Crystal; Symmetry; Case; Functional; Result
monoclinic ZrO₂; -; H at the O position, threefold-coordinated O site, +1 charge state; r2SCAN meta-GGA; "shortest H–O interatomic distance 2.45 angstrom; k_stretch(H–O) for the nearest O 1.9 eV/Å²; H–O distance to the 2nd nearest O atom 2.48 angstrom; radial H–O force constant k_r (2nd closest neighbouring O atom) 1.7 eV/Å²"
rutile SnO2; P42/mnm; interstitial H, charge +1; r2SCAN meta-GGA; "shortest H–O interatomic distance 0.99 angstrom; k_stretch(H–O) for the nearest O 38.7 eV/Å²; H–O distance to the 2nd nearest O atom 2.05 angstrom; radial H–O force constant k_r (2nd closest neighbouring O atom) -1.6 eV/Å²; H–O distance (3rd to 4th nearest O atoms) 2.33 angstrom; spring constant for stretching between hydrogen and the 3rd to 4th closest oxygen atoms -0.5 eV/Å²"